compound  symmetry  case  theory  surface energy per unit area [J m-2]
spinel cobalt chromite(100) surface  Fd-3m  -  r²SCAN+U  1.85
Sc3ZrO  Cm  (010) surface  r²SCAN+rVV10  1.68